Calculated properties

When the gas-phase ligand exchange SiH(N(CH3)2)3 + AlCl3 → SiCl(N(CH3)2)3 + AlHCl2 is calculated with transition-state theory with Eckart tunneling on PW6B95-D3(BJ)//ωB97X-D3(BJ) (remark: not checked against measurements; the pair may be trapped as a complex), the log₁₀ of the second-order rate constant (cm³ molecule⁻¹ s⁻¹) in the infinite-pressure limit at 100 °C is -17.4, the log₁₀ of the second-order rate constant (cm³ molecule⁻¹ s⁻¹) in the infinite-pressure limit at 200 °C is -17.1, the log₁₀ of the second-order rate constant (cm³ molecule⁻¹ s⁻¹) in the infinite-pressure limit at 300 °C is -16.8 and the log₁₀ of the second-order rate constant (cm³ molecule⁻¹ s⁻¹) in the infinite-pressure limit at 400 °C is -16.6. We ran DD-PBE0 on HSE06 geometries on a technetium atom occupying a titanium lattice site in antiferrodistortive strontium titanium trioxide (charge +1, spin 1, about C1 symmetry, nucleus: O with 1 Ti at 1.90 Å, 1 Tc at 2.01 Å and 2 Sr at 2.71 to 2.75 Å, 2.01 Å from the atom with the most spin) (remark: some of the distortion may be the host's own) and found that its Fermi contact hyperfine coupling a_iso of ¹⁷O is 0.98 MHz, its ¹⁷O anisotropic hfi parameter (A∥ − a)/2 is 2.47 MHz, its ¹⁷O nuclear quadrupole coupling e²Qq/h is -2.86 MHz and its atomic spin population (Voronoi partitioning) is 0.071 electrons. When Si on Ga's site with added H near the interface of Al2SiO5 on GaN(0001) (3.5 Å into the GaN from interface 1, the Ga face, (0001), of GaN against Al2SiO5) is calculated with r2SCAN (remark: one site in one model; the passivant doesn't stay bonded at the defect; not checked against measurements), the binding energy of H relative to a free H atom (positive if bound), charge state +1 before and after binding is -0.63 eV, the binding energy of H in the p-type limit (EF at the GaN VBM, free-atom reference, positive if bound) is 2.23 eV and the H removal energy referenced to the free atom at EF = (Ec + Ev)/2 of GaN (positive if bound) is 1.05 eV. We ran harmonic transition-state theory on optB88-vdW//rev-vdW-DF2 on the reaction Nb(CH3)3Cl2* → Nb(CH2)(CH3)2Cl2* + H* on Si-terminated NbSi2(10-12) precovered with 5.2 I per nm² (1.53 nm² cell) (remark: the same calculation in rev-vdW-DF2 missed its lab check on clean surfaces' barriers; may be too fast, as any rise to the separated fragments isn't counted) and found that its lg(k_fwd/s⁻¹) at 200 °C is -2.1, its lg(k_fwd/s⁻¹) at 300 °C is 0.2, its lg(k_fwd/s⁻¹) at 400 °C is 1.8 and its log10 of the probability of reaction per impinging gas molecule at 300 °C, provided the layer does not block it is -9.7. We ran r2SCAN on a defect pair of a vacancy on the nitrogen sublattice and a magnesium atom occupying a boron lattice site in h-boron nitride (P6₃/mmc, #194) (at the experimental lattice parameters, charge state 0) (remark: the vacancy's electrons may be shared out unevenly) and found that its mean Bader charge per atom for 2 B atoms lying 1.9 Å from the defect center is 1.44 e, its mean Bader charge per atom for 2 N atoms lying 2.2 Å from the defect center is -2.20 e, its mean Bader charge per atom for 2 N atoms lying 2.5 Å from the defect center is -2.20 e, its mean Bader charge per atom for 2 B atoms lying 2.7 Å from the defect center is 2.21 e, its Bader charge on a single N atom at 2.9 Å from the defect centre is -2.27 e and its Bader charge on a single B atom at 3.0 Å from the defect centre is 2.20 e. We ran rev-vdW-DF2//r2SCAN+rVV10 on the etch step (*O)SiCl3 + HCl(g) + H2O(g) → *OH + H2O(g) + SiCl4(g) (HCl breaking the last Si-O back bond, with H2O as the proton's relay; once the site has reacted with 2 HCl) on Cl-terminated α-cristobalite SiO₂(101) (4.9 Cl nm⁻²) (periodic slab with a lateral area of 1.63 nm²) (remark: not checked against measurements) and found that its coadsorption energy E_coads of both reactant molecules (negative = bound) is -0.63 eV, its reaction energy from separated reactants to separated products is 0.35 eV, its reaction energy ΔEr (free reactants to adsorbed products, desorption excluded) is -0.70 eV and its product desorption energy (total for both gas molecules) is 1.06 eV. We ran rev-vdW-DF2 on adsorbed Co(CO) on CoAl(110) (mixed Al/Co termination, AlCl precoverage 5.5 nm⁻²) (simulation cell of 0.91 nm² in the surface plane) and found that its shortest adsorbate-to-substrate Co–Al bond distance is 2.36 Å, its shortest Co(adsorbate)–Co(surface) bond length is 2.52 Å, its r(Co–C) within the adsorbate is 1.73 Å and its r(C–O) within the adsorbate is 1.16 Å. When cubic ZnS (F-43m) with a 6.25% Br fraction on the S sublattice (1.6×10²¹ cm⁻³) (regularly spaced neutral dopants, constrained to the pristine r2SCAN cell, no SO coupling) is calculated with TASK on r2SCAN geometries (remark: not checked against measurements), the ΔEC on doping, lowest sublevel of the split edge is -0.199 eV, the spectral weight of the lowest level formed by splitting of the conduction band edge Ec is 83 %, the conduction band edge shift ΔEc on doping (second-lowest split level) is 0.271 eV and the spectral weight of the first excited sublevel of the split conduction band minimum (CBM) is 15 %. We ran r2SCAN on a Zn atom (bonded to 4 O; 2.77 Å from the defect) at interstitial H (charge -1; as a hydroxyl; nearest metals Zn at 2.5 Å, Zn at 2.6 Å, Zn at 2.6 Å, In at 2.7 Å and In at 2.7 Å) in a-In-Zn-O (cation ratio In:Zn = 1:2) (remark: such values missed their lab check; a learned potential made the glass; it may ionize in a larger cell; metals trap two of the electrons, and in HSE06 such forms are almost never as stable as charge +1; includes a lasting rearrangement of the glass) and found that its C_Q(⁶⁷Zn) is 16.4 MHz and its η (EFG) is 0.75. When a single Cr adatom on Si(100)-(2×1), with one Cl on each dimer atom is calculated with rev-vdW-DF2 (remark: the same calculation in r2SCAN+rVV10 missed its lab check on barriers; the adatom is metastable, as it's lower once it enters or rearranges the surface), the surface migration energy by the hopping mechanism, easiest direction is 0.150 eV. We ran LAK on r2SCAN geometries on an O atom (bonded to 3 Ga; to 2 Ga without the defect; 2.47 Å from the defect) at interstitial H (charge -1; as H on metal; nearest metals Ga at 1.7 Å, Ga at 1.8 Å, Ga at 2.6 Å, Ga at 2.9 Å and Ga at 3.2 Å) in amorphous Ga₂O₃ (a-Ga₂O₃) (remark: such values missed their lab check; a learned potential made the glass; usually not the lowest form at this charge; the sign means little, as η is near 1) and found that its ¹⁷O quadrupolar coupling constant C_Q is -4.61 MHz. We ran B3LYP-D4/C-PCM on aqueous Al(NH2)2(NH3)-NHAl(NH2)2(NH3) (before any attack on the bond shown by the dash) and found that its Al-N bond distance (bond to the leaving group) is 1.919 Å.